Simulation summary

Calculations on an F atom (bonded to 2 Hf of the surface) of reacted BF3 (split into BF2 (on Hf and O) and F (on Hf)) on HfO2(001) (monoclinic, clean surface) (adsorbed at an areal density of 0.95/nm²) with PBEsol ΔSCF on r²SCAN+rVV10 geometries (remark: not checked against measurements; the surface is metastable, as it has a lower form; other products may be lower) yield a F 1s binding energy minus that of F bonded to B in gaseous BF3 of -4.27 eV.